Simulation summary

HSE06 on r2SCAN+rVV10 geometries run on a free-standing (110) film of 6 cation layers cut from tetragonal (P42/nmc) HfO2, indexed on a 3.6 × 3.6 × 5.2 Å cell, with 1 H2O taken up on each face per 26 Å² cell (remark: not checked against measurements; it may have no barrier to the lower form; only metastable) finished: excess energy over the bulk monoclinic (P21/c) polymorph and free H2O molecules at 0 K = 361.1 meV per cation
PBEsol on r2SCAN+rVV10 geometries run on m-Hf0.5Zr0.5O2 (-111) slab in vacuum (P21/c, 5 cation layers), alternating Hf and Zr planes, 1 H2O adsorbed per 44 Å² cell on each surface (remark: not checked against measurements) finished: excess energy over the bulk monoclinic (P21/c) polymorph and free H2O molecules at 0 K = 167.1 meV per cation
one-shot HSE06 on r2SCAN+rVV10 orbitals and geometries run on a free-standing (001) film of 6 cation layers cut from monoclinic (P21/c) ZrO2, with 2 H2O taken up on each face per 27 Å² cell (remark: not checked against measurements) finished: excess energy over the bulk monoclinic (P21/c) polymorph and free H2O molecules at 0 K = 7.3 meV per cation